First-principles data

pseudobrookite-type MgTi2O5 (001) surface, 15.2 Å thin film by DFT (PBE) -> average nearest-neighbour interatomic distance 1.869 Å, film thickness measured between the outermost atomic centers 14.14 Å, shortest nearest-neighbor distance 1.688 Å
antifluorite Rh2P (111) surface, 9.5 Å thin film by DFT (PBEsol) -> average nearest-neighbour interatomic distance 2.360 Å, film thickness measured between the outermost atomic centers 7.775 Å, shortest nearest-neighbor distance 2.353 Å
ScTaAl2 (100) surface in #31, 7.6 Å thin film by DFT (PBEsol) -> average nearest-neighbour interatomic distance 2.731 Å, film thickness measured between the outermost atomic centers 6.657 Å, shortest nearest-neighbor distance 2.645 Å
NbPS (001) surface in #71, 6.0 Å thin film by DFT (PBE) -> average nearest-neighbour interatomic distance 2.451 Å, film thickness measured between the outermost atomic centers 4.810 Å, shortest nearest-neighbor distance 2.235 Å
BiSbSe2Te in R3m, sheet, 2 layers by r²SCAN+D3(BJ) -> average nearest-neighbour interatomic distance 2.931 Å, out-of-plane distance between the outermost atoms 16.99 Å, avg. interlayer spacing 9.972 Å
Nb3VC2N2 (11-20) surface in #187, 5.4 Å thin film by DFT (PBE) -> average nearest-neighbour interatomic distance 2.047 Å, film thickness measured between the outermost atomic centers 4.043 Å, shortest nearest-neighbor distance 2.028 Å
TaPbS2 (11-20) surface in #194, 5.1 Å thin film by DFT (PBE) -> average nearest-neighbour interatomic distance 2.536 Å, film thickness measured between the outermost atomic centers 3.595 Å, shortest nearest-neighbor distance 2.361 Å
Ni3Al4 in C2/m, (001) surface, 13.5 Å film by DFT (PBEsol) -> average nearest-neighbour interatomic distance 2.379 Å, film thickness measured between the outermost atomic centers 11.92 Å, shortest nearest-neighbor distance 2.335 Å
Ba2Te3 in I41md, (110) surface, 9.4 Å film by DFT (PBE) -> average nearest-neighbour interatomic distance 3.168 Å, film thickness measured between the outermost atomic centers 8.868 Å, shortest nearest-neighbor distance 2.813 Å
AuCuSn8 in C222, (010) surface, 17.7 Å film by DFT (PBE) -> average nearest-neighbour interatomic distance 2.792 Å, film thickness measured between the outermost atomic centers 14.59 Å, shortest nearest-neighbor distance 2.729 Å
ZrRuN2 (11-20) surface in #166, 5.0 Å thin film by DFT (PBE) -> average nearest-neighbour interatomic distance 2.134 Å, film thickness measured between the outermost atomic centers 3.204 Å, shortest nearest-neighbor distance 2.102 Å
Au2AgSn (110) surface in #63, 10.2 Å thin film by DFT (PBEsol) -> average nearest-neighbour interatomic distance 2.849 Å, film thickness measured between the outermost atomic centers 9.188 Å, shortest nearest-neighbor distance 2.796 Å
1T-HfS2, nanosheet, thickness of 3 layers by r²SCAN+D3(BJ) -> average nearest-neighbour interatomic distance 2.535 Å, out-of-plane distance between the outermost atoms 14.64 Å, avg. interlayer spacing 5.888 Å
NbMoAs4 (100) surface in #12, 16.8 Å thin film by DFT (PBE) -> average nearest-neighbour interatomic distance 2.714 Å, film thickness measured between the outermost atomic centers 15.65 Å, shortest nearest-neighbor distance 2.630 Å
PbSn (100) surface in #51, 9.5 Å thin film by DFT (PBEsol) -> average nearest-neighbour interatomic distance 2.885 Å, film thickness measured between the outermost atomic centers 7.575 Å, shortest nearest-neighbor distance 2.839 Å
NiTi, (010) slab, t ≈ 10 Å, outermost Ni atoms replaced with Co by DFT (PBEsol) -> average nearest-neighbour interatomic distance 2.404 Å, out-of-plane distance between the outermost atoms 7.783 Å, nearest-neighbor distance between a substituted site and the rest of the film 2.327 Å